## Ge(111), with one H on each top Ge atom, etch step (*Ge)3GeH + H2O(g) + H2O(g) → (*Ge)3Ge(OH) + H2(g) + H2O(g) (H2O replacing H, with a second H2O as the proton's relay), 1.25 nm² cell
r2SCAN+rVV10 results
d(Ge–O) of the new bond in the product: 1.81 Å